DFT results

amorphous SiO2 with 4.1 OH per nm², bis(ethylcyclopentadienyl)ruthenium adsorbed on a full inhibitor layer of trimethoxy(phenyl)silane (bound by SiPh(OMe)3 + H* → SiC8H11O2* + CH4O; 2.1 per nm²), 1.45 nm² cell by r2SCAN+rVV10 (remark: not checked against measurements; one patch of a glass that a learned potential made; the slab has a lower form) -> molecular adsorption energy (negative if bound) -0.74 eV